{"compound": "a single Ni adatom on TiN(111), with a full layer of NH in the places of the next N", "method": "transition-state theory on rev-vdW-DF2", "remark": "the same calculation in r2SCAN+rVV10 missed its lab check on barriers; an idealized termination; the prefactor is assumed, and may be tenfold off", "hopping rate per path in the easiest direction at 25 °C [s⁻¹]": 2.3e-08, "hopping rate per path in the easiest direction at 100 °C [s⁻¹]": 0.00036, "hopping rate per path in the easiest direction at 250 °C [s⁻¹]": 25, "hopping rate per path in the easiest direction at 400 °C [s⁻¹]": 12000}
{"compound": "zincblende Si0.5Ge0.5", "system": "phosphorus at the germanium position complexed with a hydrogen interstitial defect, an ordered alloy, charge 0, C3v symmetry, local vibrational mode: the highest of 4, mainly a stretch of Si-H", "method": "DFT (r2SCAN)", "harmonic frequency ω [cm^-1]": 1855, "ω_harm (64-site cell, 1 k-point) [cm^-1]": 1843, "harmonic wavenumber with deuterium substituted for the hydrogen atom of the defect [cm^-1]": 1329, "wavenumber ν̃ in the harmonic approximation (Si-30 replacing one Si-28 atom 1.54 Å away from the defect's H) [cm^-1]": 1853}
{"compound": "freestanding corundum-type Al2O3 (α phase, R-3c) nanosheet with (11-20) faces and a thickness of 6 cation layers", "system": "indexed with a = 4.8 Å, b = 4.8 Å, c = 13.0 Å, coverage of 2 HF per 36 Å² on each surface", "method": "r²SCAN+rVV10", "remark": "not checked against measurements", "in-plane surface stress τ in the direction of the 5.12 Å cell vector (positive in tension) [N/m]": -1.80, "in-plane surface stress normal to the 5.12 Å lattice vector (positive = tensile) [N/m]": 0.73, "absolute off-diagonal component of the surface stress tensor, with one axis along the 5.12 Å cell edge [N/m]": 0.63}
{"compound": "NiSi2 (111) surface", "space_group": "Fm-3m", "system": "outer planes as cut: Si/Ni/Si/Si at depths of 0.0/0.8/1.6/3.1 Å", "expt.": "NiSi2 (Fm-3m): work function = 5.03 eV", "method": "optB88-vdW//rev-vdW-DF2", "remark": "not checked against measurements", "vacuum work function [eV]": 4.78}
{"compound": "potassium–technetium neutral-atom pair in isolation", "system": "spin-polarized (unrestricted), lowest state found", "method": "scalar-relativistic r²SCAN", "net number of unpaired spins at a separation of 0.25 Å": 2, "net number of unpaired spins at a separation of 0.3 Å": 4, "net number of unpaired spins at a separation of 0.35 Å": 4, "net number of unpaired spins at a separation of 0.4 Å": 2, "net number of unpaired spins at a separation of 0.45 Å": 0.00, "net number of unpaired spins at a separation of 0.5 Å": 0.00}
{"compound": "amorphous phase of HfO2", "system": "one Ar atom, energetically preferred site in one glass model, centered 1.68 Å from the nearest atom of the unperturbed network, closest approach Ar–O at 2.62 Å, guest at rest", "method": "r²SCAN+rVV10", "remark": "a learned potential made the glass; bonds of the glass change", "net atomic charge on Ar (Bader) [e]": -0.03, "maximum atomic displacement of the glass [Å]": 1.30, "strain energy of the glass network [eV]": 0.80, "strain energy not recovered on removing the gas [eV]": 0.56}
{"compound": "gas-phase dissociative ionization e⁻ + SiMe2F2 → SiMeF2 + CH3⁺ + 2 e⁻", "method": "CCSD(T)//ωB97X-D3(BJ)", "remark": "not checked against measurements", "reaction threshold energy from thermochemistry at 0 K [eV]": 13.99}
{"compound": "N2OSi2", "space_group": "Cmc21", "system": "aluminum at the silicon position, charge 0, spin 1/2, about C1 symmetry, nucleus: N with 2 Si at 1.68 to 1.70 Å and 1 Al at 1.81 Å, 2.89 Å from the atom with the most spin", "method": "DD-PBE0 on HSE06 geometries", "¹⁴N Fermi contact hyperfine constant [MHz]": 5.62, "dipolar hyperfine coupling T of ¹⁴N (A∥ = A_iso + 2T) [MHz]": 2.35, "quadrupolar coupling constant C_Q for nitrogen-14 [MHz]": -1.45, "Voronoi spin population of the atom [electrons]": 0.042}
{"compound": "F_O in amorphous In-Zn oxide (In:Zn = 1:2)", "system": "at an O site originally bonded to Zn at 1.95 Å, In at 2.15 Å, In at 2.23 Å, Zn at 2.46 Å, In at 2.48 Å", "method": "DFT (r2SCAN)", "remark": "a learned potential made the glass; not checked against measurements; one site in one model", "ΔE_rxn of O vacancy filling (½F2 reference, charge 0 → +1, E_F = E_C, negative when favored) [eV]": -5.29, "ΔE_rxn of O vacancy filling (½F2 reference, charge +2 → +1, E_F = E_C, negative when favored) [eV]": -3.25}
{"compound": "β-Ga2O3", "space_group": "C2/m", "system": "carbon at the oxygen position complexed with carbon at the oxygen position, charge -2, on the O site with 3 Ga at 1.84 to 1.94 Å, atom: C with 1 C at 1.58 Å and 3 Ga at 1.91 to 1.96 Å, part of the defect", "method": "DFT (r2SCAN)", "ground-state q_Bader(C) [e]": -1.08}
{"compound": "(101) surface of α-cristobalite SiO2 with a single-silanol density of 4.9 nm⁻²", "system": "Cl atom (in ClH2Si; bonded to Si; accepting an H bond from O) of the adsorbed product of the step O-SiMe3* + SiH2Cl2 → O-SiH2Cl* + SiMe3Cl (earlier: SiMe3(NMe2) binds at O-H and loses NMe2 as HNMe2), θ = 0.61 nm⁻²", "method": "r²SCAN on r²SCAN+rVV10 geometries", "remark": "the product may have lower forms", "Bader atomic charge q(Cl) in the electronic ground state [e]": -0.76, "atoms-in-molecules (AIM) charge on Cl with the core vacancy present and its charge counted [e]": 0.03, "adsorbate Bader electron gain in the core-hole state (overstates charge transfer)": 0.11}
{"compound": "surface step NiCl* + H* → Ni* + HCl* on a NiSi(111) surface terminated by both Ni and Si", "method": "harmonic transition-state theory on RPBE//rev-vdW-DF2", "log10 k_fwd (s⁻¹ per site, unit coverages) at 200 °C": -8.4, "log10 k_fwd (s⁻¹ per site, unit coverages) at 300 °C": -4.5, "log10 k_fwd (s⁻¹ per site, unit coverages) at 400 °C": -1.8, "log10 k_b (s⁻¹ per site, unit coverages) at 300 °C": 8.1}